We ran HSE06 on ZnMg4SeTe4 in #8 (+0.75% equibiaxial strain in (001)) and found that its calculated band-gap energy is 2.85 eV.
We ran LDA on CaLaN in P4/nmm and found that its calculated band-gap energy is 0.00 eV.
When NiPt3Co2Fe6 in #38 is calculated with WC, the calculated band-gap energy is 0.00 eV.
When O2BrF in #9 is calculated with HSE06+D3, the calculated band-gap energy is 4.57 eV.